Simulation summary

Mg3 Pt12 Y1 [P4/mmm] was studied in r²SCAN, where its wavelength (dip in reflectance) equals 650 nm and its reflectance (dip in reflectance) equals 55 %.